| Crystal | System | Theory | Remark | Mean energy of the second-lowest majority-spin Ti d level in the conduction band (above the valence band edge) [eV] | Bottom of the second-lowest majority-spin Ti d level in the conduction band (above the valence band edge) [eV] | Top of the second-lowest majority-spin Ti d level in the conduction band (above the valence band edge) [eV] | Filling of the second-lowest majority-spin Ti d level in the conduction band [%] | Share on Ti of the second-lowest majority-spin Ti d level in the conduction band [%] |
|---|---|---|---|---|---|---|---|---|
| rhombohedral InGaZnO4 (R3m) with Ti substituting for 25% of the Ga (3.1×10²¹ dopants per cm³) | gallium and zinc occupying different crystal layers, neutral dopant superlattice, r2SCAN cell parameters of the undoped host, SOC excluded | r2SCAN | not checked against measurements; dopant states pin the Fermi level, so the carrier count is an estimate | 3.89 | 3.52 | 4.47 | 1 | 75 |